Sn4PbS2Se3 (Imm2) was studied in HSE06 (remark: doubtful: the cell and its end members may not have kept one structure), where its energy of mixing from Pb5S2Se3 and Sn5S2Se3 in the Immm structure equals -2.507 meV/atom.